triclinic B₄BiK₂O₁₂P (P1̄) | SevenNet-0 (machine-learned potential) | formation energy -1.98 eV per atom